Computed values

formula, space group, system, theory, remark, result
InNi2Lu2, Cmmm, with lattice parameters ordered a < b, r2SCAN + spin-orbit coupling + Boltzmann transport, the same calculation in r2SCAN missed its lab check, phonon-limited resistivity at 673 K (along a) 25.8 μΩ cm; phonon-limited resistivity at 673 K (along b) 84.8 μΩ cm; phonon-limited resistivity at 673 K (along c) 31.0 μΩ cm; phonon-limited resistivity at 673 K (averaged over directions) 36.2 μΩ cm
CoPtO2 (platinum cobaltate), R-3m, -, r2SCAN + spin-orbit coupling + Boltzmann transport, the same calculation in r2SCAN missed its lab check, phonon-limited resistivity at 673 K (along a) 5.38 μΩ cm; phonon-limited resistivity at 673 K (along c) 9510 μΩ cm; phonon-limited resistivity at 673 K (averaged over directions) 8.07 μΩ cm